DFT results

Crystal, Symmetry, Case, Method, Remark, Result
ordered Sc0.125Al0.875N, "Cm, No. 8", "vanadium atom occupying a Sc lattice site, alloy with an ordered atomic arrangement", DD-RSH-CAM, less sure for a partly filled d or f shell; this method missed its lab check, (1+/2+) level relative to the valence band maximum 1.65 eV; (1+/2+) level's depth below the conduction band minimum 4.36 eV; (0/1+) level relative to the valence band maximum 2.62 eV; (0/1+) level's depth below the conduction band minimum 3.38 eV; (1-/0) level relative to the valence band maximum 5.44 eV; (1-/0) level's depth below the conduction band minimum 0.56 eV
cubic Y2O3, Ia-3, "Mn on Y's site, on the Y site with 6 O neighbours at a mean 2.28 Å, net spin 4 μB at charge 0 and 5 μB at charge -1", r²SCAN + one-dimensional multiphonon theory with HSE06 coupling, "the carrier changes its orbital on the way; other routes probably dominate; depends on where the coupling is taken; such values missed their lab check badly, and real capture can be far faster", σn(T = 300 K) for direct multiphonon capture of an electron at a defect of charge 0 1.3e-19 cm²